First-principles data

WF6 on unpassivated GaN(10-10), 1.01 intact molecules per nm² | RPBE-D3//r²SCAN+rVV10 (remark: not checked against measurements; partly dissociated, with a bond stretched by over 18%) | adsorption energy (negative if bound): -1.73 eV
RuCp2 adsorbed on 4H-SiC(0001), with one OH on each top Si atom, 1.02 intact molecules per nm² | rev-vdW-DF2//r²SCAN+rVV10 (remark: not checked against measurements; an idealized termination) | adsorption energy (negative if bound): -0.44 eV
(allyl)(cyclopentadienyl)palladium adsorbed on α-cristobalite SiO2(101) with 4.9 single silanols per nm², 0.61 intact molecules per nm² | HSE06-D3//r²SCAN+rVV10 (remark: the same calculation in r2SCAN+rVV10 missed its lab check) | adsorption energy (negative if bound): -0.85 eV
CH3/Ru(10-11) | optB88-vdW//rev-vdW-DF2 (remark: the same calculation in rev-vdW-DF2 missed its lab check) | adsorption energy (negative if bound): -2.50 eV | formation energy (against CH4(g) and H2(g)): -0.09 eV
F2/α-Al2O3(0001) adsorption system, fluorinated surface with 15.3 bridging fluorine atoms/nm², 0.73 intact molecules per nm² | HSE06-D3//r²SCAN+rVV10 (remark: not checked against measurements) | adsorption energy (negative if bound): -0.06 eV
Ta(NtBu)(NEt2)3 adsorbed on bare monoclinic ZrO2(-111), coverage 0.56 per nm², intact | rev-vdW-DF2//r²SCAN+rVV10 (remark: not checked against measurements; at best metastable, as a reacted form is lower in r2SCAN+rVV10) | adsorption energy (negative if bound): -2.24 eV
Cl2 on chlorinated monoclinic HfO2(-111) with 2.3 terminal and 6.9 bridging Cl per nm², 0.76 intact molecules per nm² | ωB97M-V//r²SCAN+rVV10 (remark: not checked against measurements) | adsorption energy (negative if bound): -0.28 eV
atomic N adsorbed on bare TiN(111), ending in Ti, adsorbate surface density 1.08 × 10¹⁸ m⁻² | rev-vdW-DF2 (remark: the same calculation in r2SCAN+rVV10 missed its lab check) | adsorption energy (negative if bound): -7.94 eV | adsorption energy (against half a free N2 molecule): -2.78 eV
CH3 on Mo(110) precovered with 1.7 ethylbenzene molecules per nm², 1.75 nm² cell, PhEt: ethylbenzene | r²SCAN+rVV10//rev-vdW-DF2 (remark: the same calculation in rev-vdW-DF2 missed its lab check on clean surfaces; the search may have missed a lower arrangement of the layer) | adsorption energy (negative if bound): -2.58 eV
atomic I on Cu(111) | r²SCAN+rVV10//rev-vdW-DF2 (remark: the same calculation in rev-vdW-DF2 missed its lab check) | adsorption energy (negative if bound): -3.12 eV | formation energy (against HI(g) and H2(g)): -2.03 eV
HCl adsorbed on bare Ag(111), coverage 0.87 per nm², intact | vdW-DF2 (remark: the same calculation in r2SCAN+rVV10 missed its lab check) | adsorption energy (negative if bound): -0.16 eV
Al/Ni-terminated NiAl(110) with adsorbed AlF | RPBE//rev-vdW-DF2 (remark: the same calculation in rev-vdW-DF2 missed its lab check) | adsorption energy (negative if bound): -1.91 eV | formation energy (against Al(s), HF(g) and H2(g)): -1.86 eV
Mo(CO)6 adsorbed on bare Ir(111), coverage 0.98 per nm², intact | r²SCAN+rVV10 (remark: this method missed its lab check; at best metastable, as a reacted form is lower in r2SCAN+rVV10) | adsorption energy (negative if bound): -3.40 eV
CF3COOH on amorphous Si3N4 (4.3 NH2 and 4.3 NH per nm²), 0.86 intact molecules per nm² | rev-vdW-DF2//r²SCAN+rVV10 (remark: not checked against measurements; one small patch, and a learned potential made the glass; the surface is metastable, as it has a lower form; at best metastable, as a reacted form is lower in r2SCAN+rVV10) | adsorption energy (negative if bound): -0.96 eV
pyridine adsorbed on a free monolayer of MoS2, 0.72 intact molecules per nm² | RPBE-D3//r²SCAN+rVV10 (remark: not checked against measurements) | adsorption energy (negative if bound): -0.50 eV
C2H4 adsorbed on Al/Sc-terminated Al3Sc(111) | r²SCAN+rVV10//rev-vdW-DF2 (remark: the same calculation in rev-vdW-DF2 missed its lab check) | adsorption energy (negative if bound): -1.14 eV | formation energy (against CH4(g) and H2(g)): 1.47 eV
SiH2I2 adsorbed on the clean p(2×2) Si0.5Ge0.5(100) surface with buckled dimers, 0.82 intact molecules per nm² | ωB97M-V//r²SCAN+rVV10 (remark: the same calculation in r2SCAN+rVV10 missed its lab check; one random arrangement of the alloy; at best metastable, as a reacted form is lower in r2SCAN+rVV10) | adsorption energy (negative if bound): -0.92 eV
CH2CO adsorbate on CoSi2(111), Si-terminated | optB88-vdW//rev-vdW-DF2 (remark: the same calculation in rev-vdW-DF2 missed its lab check) | adsorption energy (negative if bound): -1.64 eV | formation energy (against CH4(g), H2O(g) and H2(g)): 2.14 eV
GaCl3 adsorption complex on hydroxylated wz-ZnO(10-10) (3.0 terminal OH/nm², 3.0 bridging OH/nm², 3.0 H2O/nm²), 0.75 intact molecules per nm² | r²SCAN+rVV10 (remark: not checked against measurements; counts from the monomer, though the vapour can be largely dimers; a bond of the surface opens) | adsorption energy (negative if bound): -2.13 eV
HCl adsorbed on hydroxylated β-Ga2O3(010), with 5.8 terminal OH and 5.8 bridging OH per nm², coverage 0.73 per nm², intact | HSE06-D3//r²SCAN+rVV10 (remark: not checked against measurements; at best metastable, as a reacted form is lower in r2SCAN+rVV10) | adsorption energy (negative if bound): -0.53 eV
SiF3N(CH3)2 adsorbed on Si-terminated NiSi2(111) | r²SCAN+rVV10//rev-vdW-DF2 (remark: the same calculation in rev-vdW-DF2 missed its lab check) | adsorption energy (negative if bound): -0.54 eV | formation energy (against CH4(g), NH3(g), SiH4(g), HF(g) and H2(g)): -3.19 eV
thiophene adsorbed on bare W(110), 0.88 intact molecules per nm² | vdW-DF2 (remark: the same calculation in r2SCAN+rVV10 missed its lab check; at best metastable, as a reacted form is lower in r2SCAN+rVV10) | adsorption energy (negative if bound): -1.33 eV
SiH2 adsorbed on bare cubic TaN(100), distorted, coverage 0.65 per nm², intact | r²SCAN+rVV10 (remark: this method missed its lab check; the thin slab distorts; the surface is metastable, as it has a lower form; a bond of the surface opens) | adsorption energy (negative if bound): -4.76 eV
SiCl3OCH(CH2N(CH3)2)(CH3) adsorbed on a nickel/silicon-terminated NiSi(111) slab | rev-vdW-DF2 (remark: this method missed its lab check) | adsorption energy (negative if bound): -1.49 eV | formation energy (against CH4(g), NH3(g), H2O(g), SiH4(g), HCl(g) and H2(g)): -0.32 eV
Zr(NEtMe)4 adsorbed on Si(111), with one CH3 on each top Si atom, 0.65 intact molecules per nm² | r²SCAN+rVV10 (remark: not checked against measurements) | adsorption energy (negative if bound): -0.66 eV
1,3-dimethylimidazol-2-ylidene adsorbed on bare Co(0001), 1.19 intact molecules per nm² | rev-vdW-DF2 (remark: the same calculation in r2SCAN+rVV10 missed its lab check) | adsorption energy (negative if bound): -1.95 eV
atomic Cl adsorbed on a free sheet of graphene, coverage 0.77 per nm² | RPBE-D3//r²SCAN+rVV10 (remark: not checked against measurements) | adsorption energy (negative if bound): -0.93 eV | adsorption energy (against half a free Cl2 molecule): 0.37 eV
atomic N adsorbed on Ge(100)-(2×1), with one OH and one H on each dimer, and every OH on the same side of the row, coverage 0.78 per nm² | rev-vdW-DF2//r²SCAN+rVV10 (remark: not checked against measurements; the gap nearly closes, so it's sensitive to the cell and method; at best metastable, as a reacted form is lower in r2SCAN+rVV10; a bond of the surface opens) | adsorption energy (negative if bound): -3.80 eV | adsorption energy (against half a free N2 molecule): 1.36 eV
SiH3(NiPr2)(ads) on freestanding ML-WSe2, 0.66 intact molecules per nm² | rev-vdW-DF2//r²SCAN+rVV10 (remark: not checked against measurements) | adsorption energy (negative if bound): -0.49 eV
C2H6 adsorbed on Si-terminated IrSi(011) (axes b < a < c) | r²SCAN+rVV10//rev-vdW-DF2 (remark: the same calculation in rev-vdW-DF2 missed its lab check) | adsorption energy (negative if bound): -0.30 eV | formation energy (against CH4(g) and H2(g)): 0.50 eV
Al(CH2CHCH2)(N(CH3)2)2 on a RhAl(110) surface with Al and Rh atoms in its terminating layer | RPBE//rev-vdW-DF2 (remark: the same calculation in rev-vdW-DF2 missed its lab check) | adsorption energy (negative if bound): -1.07 eV | formation energy (against Al(s), CH4(g), NH3(g) and H2(g)): 6.88 eV
CH3 adsorbed on Si-terminated NbSi2(10-12) | rev-vdW-DF2 (remark: this method missed its lab check) | adsorption energy (negative if bound): -2.55 eV | formation energy (against CH4(g) and H2(g)): -0.09 eV